First-principles data

Task: estimate the r²SCAN result for TiNb₄S₄ [R3̄m].
Answer: atomic volume 15.8 Å³ per atom

Q: What does r²SCAN give for La₆TaO₁₂ [R3̄]?
A: The atomic volume is 16.1 Å³ per atom.

Task: estimate the r²SCAN result for YPd₂In [I4/mmm].
Answer: atomic volume 19.3 Å³ per atom

Q: What does r²SCAN give for Li₇BiSe₂ [I4/mmm]?
A: The compression modulus is 32 GPa.

Task: estimate the r²SCAN result for HfNi₄P₄ [P4/mmm].
Answer: modulus of elasticity in shear 52 GPa and Young's modulus E 140 GPa

Task: estimate the r²SCAN+rVV10 result for ordered CuIn₀.₅Ga₀.₅S₂ [I4̄].
Answer: calculated density 4.65 g/cm3, signed distance to the hull of all other phases (positive above) 4 meV per atom and E_coh per atom 3.95 eV/atom

Q: What does r²SCAN+rVV10, against HSE06's band edges give for Hf on Sc's site in zircon-type ScAsO4 [I41/amd]?
A: The donor depth below Ec is 1.39 eV, the acceptor transition level relative to the valence band maximum is 4.65 eV and the deepest defect level measured from the nearest band edge is 1.39 eV.

Q: What does r²SCAN give for a (011̄1)-oriented Ba₆Sr₄V₆O₂₅ surface [P3]?
A: The E_surf is 0.66 J/m2.

Task: estimate the HSE result for Zn3Ga4Al3Ge3N13 [P21].
Answer: calculated energy band gap 3.60 eV

Q: What does r²SCAN give for a He interstitial (Heᵢ) in Y₂Zr₆P₉ [P3̄1m]?
A: The binding energy of an extra helium atom to the host lattice is -0.37 eV, the change in cell volume induced by one extra helium atom is 2.7 Å³ and the Δμ_tot of the cell upon incorporation of a single He atom is 0.00 μB.

Q: What does DFT-LDA give for BeAl2O4 [Fd-3m]?
A: The modulus of elasticity in shear is 166 GPa and the Young's modulus E is 402 GPa.
Experiment gives BeAl2O4 (chrysoberyl, Pnma) a shear modulus of 160 GPa (single crystal, 298 K, isotropic average). Experiment gives BeAl2O4 (Pnma) a Young's modulus of 446 GPa.

Task: estimate the r²SCAN result for Ba₈Bi₅Mg₃O₂₄ [Pm3̄m].
Answer: net spin moment 0.00 μB/atom

Task: estimate the r²SCAN+rVV10 result for Cs₄Bi₂O₅ [P1̄].
Answer: modulus of elasticity in shear 9 GPa and Young's modulus E 24 GPa

Task: estimate the r²SCAN result for KZr₃O₂N₂ [R3m].
Answer: modulus of elasticity in shear 69.2 GPa and Young's modulus E 181 GPa

Q: What does HSE give for Ag7PSe6 [P213]?
A: The calculated Eg (direct) is 1.36 eV and the calculated energy gap including spin-orbit interaction is 1.30 eV.

Task: estimate the r²SCAN result for NaBaLaSiO₅ [Ima2].
Answer: atomic volume 14.5 Å³ per atom

Q: What does r²SCAN+U give for Ba₆Nd₂YMo₃O₁₈ [C2/m]?
A: The E_form is -3.02 eV/atom.

Q: What does r²SCAN give for Ti₃Ge₂N₂ [P3̄m1]?
A: The calculated energy band gap is 0.00 eV.

Task: estimate the r²SCAN result for Li₂SrSiO₄ [P3₁21].
Answer: net spin moment 0.00 μB/atom

Task: estimate the r²SCAN+rVV10 result for Na₂Ca₂MgCo₂Si₂ [I4mm].
Answer: E_form -0.29 eV/atom

Task: estimate the r²SCAN result for johachidolite CaAlB₃O₇.
Answer: self-trapped hole (STH) binding energy 1.02 eV and position of the hole polaron level relative to the valence band edge 2.56 eV

Q: What does r²SCAN give for CaAs2O6 [C2/c]?
A: The modulus of elasticity in shear is 23 GPa and the Young's modulus E is 59 GPa.

Q: What does r²SCAN+rVV10 give for Mg4CdS5 [C2/m]?
A: The calculated density is 3.42 g/cm3, the signed distance to the hull of all other phases (positive above) is 23 meV per atom and the E_coh per atom is 3.88 eV/atom.

Q: What does r²SCAN give for MnCoAs₂ [P3̄m1]?
A: The calculated density is 7.09 g/cm3, the signed distance to the hull of all other phases (positive above) is 3 meV per atom, the E_coh per atom is 3.76 eV/atom and the density of states at the Fermi level is 0.32 per eV per atom.

Q: What does r²SCAN give for interstitial H in Sc3B5O12 [Pmna]?
A: The binding energy of an extra hydrogen atom to the host lattice is -2.13 eV, the change in cell volume induced by one extra hydrogen atom is 3.5 Å³ and the Δμ_tot of the cell upon incorporation of a single H atom is 0.99 μB.

Task: estimate the DFT-LDA result for LaPd₃S₄ [Pm3̄n].
Answer: net spin moment 0.00 μB/atom

Task: estimate the HSE result for Cd₅In₂Sn₅O₁₈ [P2₁/m].
Answer: calculated energy band gap 2.25 eV

Task: estimate the r²SCAN result for LaAg₃Al₄O₁₂ [Im3̄].
Answer: E_form -2.19 eV/atom

Q: What does r²SCAN+rVV10 give for Al₄O₃ [Pmc2₁]?
A: The E_form is -2.28 eV/atom.

Task: estimate the r²SCAN result for TlW₂O₆ [Cmmm].
Answer: E_form -2.06 eV/atom

Task: estimate the r²SCAN+rVV10 result for the (110) surface of BaNiO2 [Pnma] (no spin).
Answer: E_surf 0.87 J/m2

Q: What does HSE give for TlBO₃ [R3̄c]?
A: The calculated Eg (direct) is 2.87 eV and the calculated energy gap including spin-orbit interaction is 2.31 eV.